{"compound": "4H-carborundum", "system": "Mg-on-Si substitution next to Si on the C site (Mg_Si–Si_C), on the quasi-cubic site of C and the quasi-cubic site of Si, net spin 1 μB at charge +3 and 2 μB at charge +2", "method": "r2SCAN + one-dimensional multiphonon theory with HSE06 coupling", "remark": "it has rearranged away from the named sites; one charge is never the lowest (negative U); one vibration describes it poorly; from an extrapolated curve; the repulsion is overstated; depends on where the coupling is taken; such values missed their lab check badly, and real capture can be far faster", "direct multiphonon capture cross-section at 300 K (hole capture at charge +2) [cm²]": 3.1e-21}